EuZn2As2 [#164] by r2SCAN meta-GGA => average volume per atom 22 Å3/atom